Computed values

Crystal  System  Method  Remark  Result
bare Si(100), with buckled dimers (p(2×2)) versus methylated amorphous SiO2 (a model of SiOCH), with 2.8 Si-CH3 and 1.4 OH per nm²  initial uptake of SnCl4 with no inhibitor, precursor pressure at the surface 10 Pa  transition-state theory on HSE06-D3(BJ)//r²SCAN+rVV10 (no better than guessing on published processes)  r2SCAN+rVV10 missed its lab check on sticking probabilities; first steps on ideal surfaces, not a film's selectivity; one patch of a glass that a learned potential made; the slab may have a lower form; this approach missed its lab check on selectivity; uptake on bare Si may be too high  log10 uptake rate ratio (bare Si to SiOCH) at 250 °C 5.7; log10 uptake rate ratio (bare Si to SiOCH) at 400 °C 5.4; log10 uptake rate ratio (bare Si to SiOCH) at 550 °C 5.1
clean W(110)  inhibitor layer of octylphosphonic acid (bound by OctPO3H2 → PC8H18O3* + ½ H2), surface cell area 1.48 nm²  r²SCAN+rVV10  this method missed its lab check on layers' densities and losses  reaction energy per added molecule from 4 to 4.7 per nm² -2.69 eV
gas-phase reaction SnH → Sn + H  -  a collision-limit estimate on ωB97M-V//PBE0-D3(BJ)  not checked against measurements; spin-orbit coupling is treated only roughly  log10 of an upper bound on the high-pressure rate constant in s⁻¹ at 200 °C -11.9; log10 of an upper bound on the high-pressure rate constant in s⁻¹ at 300 °C -7.3; log10 of an upper bound on the high-pressure rate constant in s⁻¹ at 400 °C -4.0
CH2-bridged OSG (SiCOH) with CH2 at 25% of the bridging sites (modeled as Si32C16O48H32)  one NH3 molecule, diffusion bottleneck of a single cell, in an Si9C3O6 ring, centered 2.07 Å from the closest atom of the guest-free glass, closest contact d(H–O) = 1.94 Å  r²SCAN+rVV10  not checked against measurements; the glass is a bond-switching model  ETS − E_gas for permeation (TS: highest point of the easiest path through the glass, gas: free-gas reference state) 0.27 eV; energy barrier for diffusion along the easiest path through the glass (highest point minus lowest-energy site) 0.75 eV; zero-point contribution to the permeation barrier 0.09 eV